DFT results

We ran optB86b-vdW on r²SCAN geometries on Co migration by the vacancy mechanism in W2C (P-31m) (on W's site, paired with a vacancy of W, rich limits set by the pure elements or spontaneous vacancies, ignoring other compounds) (remark: the same calculation in r2SCAN missed its lab check; a lower path may be missing; diffusion in real samples may be far faster) and found that its W-rich activation energy for diffusion via equilibrium vacancies is 4.07 eV and its C-rich activation energy for diffusion via equilibrium vacancies is 3.99 eV. We ran RPBE on cuprostibite (dicopper antimonide) (remark: not checked against measurements) and found that its electron-phonon mass enhancement parameter λ is 0.388, its transport electron-phonon coupling constant λ_tr along a is 0.422, its transport EPC constant λ_tr (c axis) is 0.372 and its logarithmic mean phonon energy, ω_log is 10.1 meV. We ran HSE06-D3(BJ)//r²SCAN+rVV10 on the reaction O-H* + WF6 → O-WF5* + HF (first ligand exchange) on hydroxylated monoclinic ZrO2(-111), with 4.5 bridging OH per nm² (1.33 nm² cell) (remark: other bonds change too) and found that its calculated energy gap of the thin slab including surface states at the reaction's saddle point is 3.65 eV. We ran r²SCAN+rVV10 on a Si atom (in a molecule with no bond to the surface; bonded to 4 O) of intact adsorbed Si(OEt)4 on silanol-terminated SiO2 (α-cristobalite, (101) face) with 4.9 single ≡Si–OH sites per nm² (coverage 0.61 per nm²) and found that its shortest Si-O bond distance is 1.62 Å, its largest bond length d(Si–O) is 1.63 Å and its height h above the top non-H atom of the adsorbate-free slab is 2.0 Å. We ran r²SCAN+rVV10 on CO on the fluorinated β-Ga2O3(010) surface carrying 2.9 terminal and 8.7 bridging F atoms per nm² (coverage 0.73 per nm², intact) (remark: the surface is metastable, as it has a lower form) and found that its shortest C(adsorbate)-Ga(surface) bond length is 2.16 Å and its largest change in d(C–O) from the free to the adsorbed molecule is -0.009 Å. When polar orthorhombic (Pca21) HfO2 with Ce on 6.25% of the cation sites ((111) film at 0% biaxial strain, one quasi-random Hf30Ce2O64 cell, uniform polarization reversal with the polar and spacer layers swapping roles) is calculated with DFT (PBEsol) (remark: not checked against measurements), the ΔE between final and initial polarization states, E_final − E_initial, with dopants kept on their original sites is 0.0 meV per formula unit and the spontaneous polarization P_s (half the switched charge along c) is 51.6 μC cm⁻². We ran rev-vdW-DF2 on Mo(CH2CHCH2)(CH2CHCH)(ads) on Mo(110) (remark: some starts fell apart, so it may be short-lived) and found that its shortest molybdenum-molybdenum bond from adsorbate to surface is 2.47 Å, its shortest adsorbate-to-substrate C–Mo bond distance is 2.22 Å, its shortest adsorbate-to-substrate H–Mo bond distance is 2.10 Å, its largest Mo-C bond length inside the adsorbate is 2.37 Å, its maximum C–C bond distance in the adsorbate is 1.50 Å and its largest C-H bond length inside the adsorbate is 1.16 Å. We ran r²SCAN+rVV10 on the band of the antisymmetric Mo-O stretch of O bonded to two Al and Mo (mixed with the bend of OH bonded to two Al; skeletal bend at Al bonded to six O; one mode per cell) at the reacting site after the step O-H* + O-MoF5* → (O)2MoF4* + HF (earlier: MoF6 binds at O-H and loses F as HF) on hydroxylated (0001) surface of α-Al2O3 at a bridging OH coverage of 15.3 nm⁻² (1.4 nm² cell) (remark: not checked against measurements; the product may have lower forms; less sure, as it couples to atoms that were held) and found that its out-of-plane IR intensity per cell is 21 km/mol.